Simulation summary

| Crystal | Symmetry | Case | Method | Hf off-centering distance d_off [Å] |
|---|---|---|---|---|
| β-Si3N4 | No. 176 | silicon-site hafnium, defect charge of -2 | r2SCAN | 0.33 |